Calculated properties

CoCu2Ni(11-20) surface (space group P3m1), d_slab = 3.7 Å / HSE06 / magnetic moment per atom: 0.71 μB per atom
Cd3SSe2 (space group F222) / EV93 / theoretical VBM–CBM gap: 1.38 eV
Fe9Al8In4 (space group P1) / r2SCAN / theoretical VBM–CBM gap: 0.00 eV
Bi4F2OSr8 (space group I4/mmm) / HSE06 / theoretical largest E_g near the Fermi energy: 1.468 eV / theoretical occupied-unoccupied gap: 1.468 eV
C2N2NbTa3(11-20) surface (space group P-6m2), d_slab = 7.4 Å / HSE03 / electron work function: 4.35 eV
MoNb3TaW3 (space group R3m), neutral Mo antisite on the Nb site (next to 6 Nb and 2 W), 32-atom supercell, elemental reference states / r2SCAN / E_form: -0.27 eV
La3Rh8Sr (space group R3m), neutral La vacancy (next to 1 La, 12 Rh and 3 Sr), 36-atom supercell, elemental reference states / r²SCAN+SOC (remark: doubtful: it includes the strain energy of another functional's geometry) / E_form: 2.93 eV
Cr2TeO6 (space group P42/mnm), (001) surface, 9.1 Å film / PBEsol / ionization potential: 6.39 eV
Ir3Pt(100) surface (space group I4/mmm), d_slab = 7.7 Å / LDA (remark: doubtful: it includes the strain energy of another functional's geometry) / surface energy γ: 3.16 J m⁻²
Ge2NiPd2V (space group P21/m) / PBEsol (remark: without LO-TO splitting) / maximum zone-center phonon frequency (no LO-TO splitting): 310 cm-1
Tl3FeCl5 (space group Fmmm) / HSE12s / theoretical occupied-unoccupied gap: 3.871 eV / highest spin magnetic moment among all atomic sites: 3.598 μB
Ba2Sr6Au (space group Fm-3m) / HSE06 (remark: doubtful) / D(E) averaged from about 0.2 eV below to about 0.2 eV above E_F: 1.057 states/eV per atom
Al4Co2CuRu (space group C2/m), Ir on the Co site, substituted fraction x = 1/8 / TASK / D(E) averaged from about 0.4 eV below to about 0.4 eV above E_F: 0.320 states/eV per atom
B8 baria, Rb on the Ba site, substituted fraction x = 1/18 / PBEsol / ΔE_sub: 3.61 eV
B12CaSn (space group Fm-3m), neutral native Sn interstitial, 56-atom supercell, elemental reference states / LDA (remark: doubtful: it includes the strain energy of another functional's geometry) / E_form: 4.35 eV
CoCu(11-20) surface (space group R-3m), d_slab = 7.4 Å / PBEsol / D(E) averaged from about 0.2 eV below to about 0.2 eV above E_F: 0.722 states/eV per atom / spin polarization around the Fermi energy: -47.50 % / highest spin magnetic moment among all atomic sites: 1.840 μB
chalcopyrite CdGeAs2 (space group I-42d), Sc substituting for Cd, 1 in 10 / HSE06 / theoretical largest E_g near the Fermi energy: 0.629 eV / theoretical occupied-unoccupied gap: 0.000 eV; vs expt.: undoped CdGeAs2 (I-42d): band gap = 0.53 eV (0 K)
Pd3Au2AgSn6 (space group C2/m), (100) surface, 13.2 Å film / r2SCAN / electron work function: 4.44 eV
Cl6CsInMn (space group P312) / HSE06 / unit-cell edge length a: 6.650 angstrom / c-axis lattice parameter: 7.833 angstrom / density ρ: 2.853 g/cm³ / mean distance to the closest neighbouring atom: 2.644 angstrom / minimum distance between any two atoms: 2.534 angstrom
AuPd8Sn6 (space group R-3), Zn on the Pd site (12-fold site), substituted fraction x = 1/16 / r2SCAN / ΔE_sub: -0.19 eV
BaBr2O6(110) surface (space group C2/c), d_slab = 12.3 Å / optPBE-vdW / theoretical E_g^dir: 4.340 eV
copper germanium sulphide (Cu2GeS3) (space group Imm2), (100)-oriented surface, d_slab = 7.5 Å / r²SCAN+SOC / ionization potential: 5.29 eV
Cd3S2Se(010) surface (space group Fdd2), d_slab = 6.3 Å / r2SCAN / theoretical VBM–CBM gap: 2.10 eV
FrK2NbO4(100) surface (space group I-42m), d_slab = 13.0 Å / HISS (remark: doubtful: it includes the strain energy of another functional's geometry) / surface energy γ: 0.32 J m⁻²